DFT results

r2SCAN predicts that the Y-Rh-Cu compound Y$_{3}$RhCu$_{2}$ (P$\bar{3}$m1) has a ρλ along the worst axis of 11.5 ×10⁻¹⁶ Ω m².

r2SCAN predicts that Zr6CrTe2 (P-62m) has a ρλ along the worst axis of 61.0 ×10⁻¹⁶ Ω m².

r2SCAN gives the Sc-Ru-Al compound Sc$_{2}$RuAl$_{3}$ (P6$_{3}$/mmc) a ρλ along the worst axis of 26.3 ×10⁻¹⁶ Ω m² and a degree of spin polarization of the current of 7 %.

r2SCAN gives the Ca-Pt-Ga compound Ca$_{2}$Pt$_{3}$Ga (R$\bar{3}$m) a ρλ along the worst axis of 18.2 ×10⁻¹⁶ Ω m².